Computed values

DFT (r2SCAN) gives Dy2O3 (R-3c) an electron effective mass of 0.48 electron masses.

r2SCAN+U predicts that MnFe3(PO4)4 (Pm) has an electron effective mass of 2.70 electron masses.